First-principles data

## a-GaZnO (Ga:Zn = 1:5), Zn atom (with a share of the trapped electrons; neighbours O at 1.99, 2.02 and 2.31 Å; nearest metal Zn at 2.42 Å; 3.27 Å from the defect) at interstitial H (charge -1; as a hydroxyl; nearest metals Zn at 2.5 Å, Zn at 2.5 Å, Zn at 3.3 Å, Zn at 3.4 Å and Zn at 3.6 Å)
r²SCAN results
remark: a learned potential made the glass; it may ionize in a larger cell; metals trap two of the electrons, and in HSE06 such forms are almost never as stable as charge +1
increase in s-electron count within the atomic sphere relative to the same atom without the defect: 0.08

## a-GaZnO (Ga:Zn = 5:1), Ga atom (with a share of the trapped electrons; neighbours O at 1.84, 1.84 and 1.87 Å; nearest metal Ga at 2.39 Å; 1.76 Å from the defect) at an O vacancy with one H 2.2 Å away (charge -1; as H on metal; the missing O was bonded to 2 Ga and 1 Zn; the metals nearest to the vacant site are Ga at 1.6 Å, Ga at 1.7 Å, Zn at 2.4 Å, Ga at 3.0 Å and Ga at 3.1 Å)
r²SCAN results
remark: a learned potential made the glass; metals trap two of the electrons
increase in s-electron count within the atomic sphere relative to the same atom without the defect: 0.08

## amorphous Ga-Zn oxide (Ga:Zn = 1:1), Ga atom (with a share of the trapped electrons; neighbours O at 1.83, 1.92 and 1.94 Å; nearest metal Zn at 2.35 Å; 3.32 Å from the defect) at interstitial H (charge -1; as a hydroxyl; nearest metals Zn at 2.5 Å, Ga at 2.6 Å, Ga at 2.6 Å, Zn at 2.7 Å and Zn at 2.9 Å)
r²SCAN results
remark: a learned potential made the glass; metals trap two of the electrons
increase in s-electron count within the atomic sphere relative to the same atom without the defect: 0.12

## amorphous In-Ga-Zn oxide (In:Ga:Zn = 2:3:1), In atom (with a share of the trapped electrons; neighbours O at 2.11, 2.17 and 2.20 Å; nearest metal In at 2.98 Å; 2.42 Å from the defect) at interstitial H (charge -1; as a hydroxyl; nearest metals Zn at 2.2 Å, In at 2.4 Å, In at 2.6 Å, In at 2.8 Å and Ga at 3.3 Å)
r²SCAN results
remark: a learned potential made the glass; metals trap two of the electrons, and in HSE06 such forms are almost never as stable as charge +1
increase in s-electron count within the atomic sphere relative to the same atom without the defect: 0.21

## amorphous 2:1:2 indium-gallium-zinc oxide, In atom (with a share of the trapped electrons; neighbours O at 2.10, 2.24, 2.28 and 2.46 Å; nearest metal Ga at 2.62 Å; 2.2 Å from the defect) at an O vacancy holding one H (charge -1; as H on metal; the missing O was bonded to 3 In and 1 Ga; nearest metals Ga at 1.8 Å, In at 2.2 Å, In at 2.4 Å, In at 2.5 Å and Ga at 3.4 Å)
r²SCAN results
remark: a learned potential made the glass; it may ionize in a larger cell; metals trap two of the electrons, and in HSE06 such forms are almost never as stable as charge +1
increase in s-electron count within the atomic sphere relative to the same atom without the defect: 0.18

## amorphous 3:1:1 indium-gallium-zinc oxide, In atom (with a share of the trapped electrons; neighbours O at 2.07, 2.24, 2.25 and 2.36 Å; nearest metal Zn at 2.56 Å; 3.49 Å from the defect) at interstitial H (charge -1; as a hydroxyl; nearest metals Zn at 2.6 Å, In at 2.9 Å, In at 2.9 Å, Ga at 3.0 Å and In at 3.1 Å)
r²SCAN results
remark: a learned potential made the glass; it may ionize in a larger cell; metals trap two of the electrons, and in HSE06 such forms are almost never as stable as charge +1
increase in s-electron count within the atomic sphere relative to the same atom without the defect: 0.15

## amorphous InGaZnO4 (cooled at 270 K/ps), In atom (with a share of the trapped electrons; neighbours O at 2.11, 2.11 and 2.19 Å; nearest metal Ga at 2.62 Å; 1.33 Å from the defect) at an O vacancy with one H 2.7 Å away (charge -1; as H on metal; the missing O was bonded to 1 In, 1 Ga and 1 Zn; the metals nearest to the vacant site are In at 1.3 Å, Ga at 1.6 Å, Zn at 2.7 Å, In at 3.1 Å and Ga at 3.4 Å)
r²SCAN results
remark: a learned potential made the glass; metals trap two of the electrons, and in HSE06 such forms are almost never as stable as charge +1
increase in s-electron count within the atomic sphere relative to the same atom without the defect: 0.13

## a-InZnO (In:Zn = 1:2), In atom (with a share of the trapped electrons; neighbours O at 2.11, 2.16, 2.24 and 2.26 Å; nearest metal In at 2.98 Å; 3.97 Å from the defect) at interstitial H (charge -1; as a hydroxyl; nearest metals Zn at 2.7 Å, In at 2.7 Å, Zn at 2.8 Å, Zn at 3.1 Å and Zn at 3.1 Å)
r²SCAN results
remark: a learned potential made the glass; it may ionize in a larger cell; metals trap two of the electrons, and in HSE06 such forms are almost never as stable as charge +1; includes a lasting rearrangement of the glass
increase in s-electron count within the atomic sphere relative to the same atom without the defect: 0.11

## a-InGaO (In:Ga = 3:1), In atom (with a share of the trapped electrons; neighbours O at 2.10, 2.15 and 2.21 Å; nearest metal In at 3.07 Å; 2.59 Å from the defect) at interstitial H (charge -1; as a hydroxyl; nearest metals In at 2.6 Å, In at 2.6 Å, In at 2.9 Å, In at 3.2 Å and In at 3.5 Å)
r²SCAN results
remark: a learned potential made the glass; metals trap two of the electrons, and in HSE06 such forms are almost never as stable as charge +1
increase in s-electron count within the atomic sphere relative to the same atom without the defect: 0.22